Computed values

According to hybrid DFT (HSE06), C₃H₁₀N₂O₅ (Pna2₁, orthorhombic) has a calculated band gap of 5.8 eV.

According to r2SCAN+rVV10, C₁₉H₁₈O₂ (Cc, monoclinic) has a calculated band gap of 3.2 eV.